| Compound | Space group | Functional | Volume [Å³ per atom] |
|---|---|---|---|
| IrGeP | Pmn21 | GGA-PBEsol | 15.7 |
| chalcopyrite zinc tin antimonide | - | SevenNet-0 (machine-learned potential) | 32.6 |